First-principles data

At the PBEsol level, W at the Σ9 (114)[1-10] symmetric tilt grain boundary in fcc Rh (solute coverage of 0.82 nm⁻²) (remark: the same calculation in r2SCAN missed its lab check) shows a segregation energy at the most stable site, relative to the most stable site in bulk Rh (negative = bound) of -0.19 eV.